DFT results

WC predicts that K2RbSc3Te6 [Cm] (remark: doubtful: it includes the strain energy of another functional's geometry) has an enthalpy of formation of -1.31 eV per atom.

MACE-MPA-0 (machine-learned potential) gives Ta2TiSi3C6 [P3m1] a volume per atom of 12.3 A^3/atom.

AM05 gives ordered Cd0.8Zn0.2Se [I-4m2] an electron effective mass m* of 0.07 m₀.

PET-OMAD-S (machine-learned potential) predicts that Ta2MoSi [P42/mmc] has a shear modulus (VRH average) of 109.8 GPa, a Hill Young's modulus E_H of 280.7 GPa, a second-order elastic constant C11 of 384.3 GPa, a second-order elastic constant C12 of 114.9 GPa, a second-order elastic constant C13 of 122.3 GPa and a second-order elastic constant C33 of 410.6 GPa.

MACE-MPA-0 (machine-learned potential) predicts that Pb3Sn2ZnTe6 [C2/m] (remark: without LO-TO splitting) has a highest phonon wavenumber at q = 0 (without LO–TO splitting) of 134 cm⁻¹.

HSE06 predicts that AlBSb2 [P-4m2] has a volume per atom of 23.2 A^3/atom.

r2SCAN gives Rb2TlTaSe4 [I-42m] a unit-cell parameter a of 8.336 angstrom, a c-axis lattice parameter of 7.960 angstrom, a D_calc of 5.236 g/cm³ and an average nearest-neighbor distance of 2.762 angstrom.

PBEsol+DMFT predicts that TiWN2 [I4_1/amd] has a largest local d moment surviving at long times in the paramagnet of 0.089 μ_B, a largest instantaneous d-shell magnetic moment of 1.450 μ_B and an effective mass enhancement of 1.078.

PBEsol predicts that TiAg2 [Cmcm] (remark: not the ground state) has a magnetization M of 0.18 μ_B/atom.

PET-MAD-S 1.6 (machine-learned potential) predicts that BaSrCuO2Se [I4/mmm] (+1.5% biaxial strain in the (001) plane) has a strain energy E_s of 5.380 meV atom⁻¹ and an average in-plane normal stress (+ tensile, − compressive) of 2.970 GPa.

r2SCAN gives PdCu4Bi [F-43m] (on the lattice of PdCu4Sb) a near-Fermi-level density of states (DOS, window half-width ≈ 0.2 eV) of 0.360 states/eV per atom.

r2SCAN predicts that Cu2CdGeS2Te2 [Fmm2] has a volume per atom of 24.0 A^3/atom.

HSE06 predicts that ordered Mg0.75Cd0.25Ge2 [R-3m] has a volume per atom of 21.4 A^3/atom.

r2SCAN gives In2S2Te [I41md] (remark: doubtful: two programs disagree under PBEsol) a D_calc of 4.348 g/cm³.

r²SCAN+SOC predicts that Zr2Ag3 [P4/nmm] has an enthalpy of formation of -0.08 eV per atom.

Tersoff (force field) predicts that ordered Ge0.25Si0.75 [P-4m2] (+1.6% uniaxial strain along [100]) has a strain energy E_s of 2.334 meV atom⁻¹ and a uniaxial stress (tension positive) of 2.283 GPa.

PBEsol gives Ti3TaAl4 [C2] (remark: without LO-TO splitting) a highest phonon wavenumber at q = 0 (without LO–TO splitting) of 384 cm⁻¹.

As measured, H2CdO2 (P-3m1) has a refractive index of 1.7 (at 589 nm, least principal value). r²SCAN+D3(BJ)-ATM predicts that H2CdO2 [Cm] has an average electronic part of the relative permittivity of 3.235 and a static refractive index n(0) averaged over directions of 1.798.

PET-MAD-S 1.6 (machine-learned potential) gives PtSnS [Pca2_1] an enthalpy of formation of -0.67 eV per atom.

PBEsol predicts that Sb2O3 [P2_1/c] (remark: doubtful) has a lattice constant b of 8.789 angstrom and an average distance from the Sb site to the atoms in its nearest-neighbour shell of 2.351 angstrom.

SevenNet-0 (machine-learned potential) predicts that InAl3NSb3 [R3m] has an enthalpy of formation of -0.06 eV per atom.

r2SCAN gives Be2Si2PBi3 [C2] an enthalpy of formation of 0.15 eV per atom.

mBEEF predicts that hexagonal CdSe (+2.25% shear strain between [1-100] and [0001]) has a strain energy E_s of 0.692 meV atom⁻¹ and a shearing stress of 0.334 GPa.

BLYP predicts that AgGa5S4Se4 [P-42m] has a volume per atom of 26.4 A^3/atom.